## Ga8NP7 [R3], neutral Ga-on-P antisite (site 3 of 3), 32-atom cell, from the pure elements
LDA results
remark: doubtful: it includes the strain energy of another functional's geometry
E_form: 1.1 eV

## Li2HgSiSe4 [I-42m], Hg_Si⁰ center, 32 atoms per supercell, pure elements as reference
PBEsol results
E_form: 3.1 eV

## Hf6Ta2C5N3 [Pm], V_Hf⁰ center (site 6 of 6), 32 atoms per supercell, pure elements as reference
PBEsol results
E_form: 6.6 eV

## CuGa4Al intermetallic [I4/mcm], V_Cu⁰ center, 24 atoms per supercell, pure elements as reference
r2SCAN results
E_form: 0.6 eV